Computed values

crystal	case	theory	remark	electric quadrupole coupling constant C_Q of the O-17 nucleus [MHz]
low-density amorphous InGaZnO<sub>4</sub> (5.24 g/cm³)	O atom (bonded to 1 In, 1 Ga and 1 Zn; 3.47 Å from the defect) at interstitial H (charge +1; as a hydroxyl; nearest metals In at 2.6 Å, Zn at 2.7 Å, Zn at 2.7 Å, Zn at 2.7 Å and Ga at 3.3 Å)	HSE06 on r2SCAN geometries	such values missed their lab check; a learned potential made the glass	4.48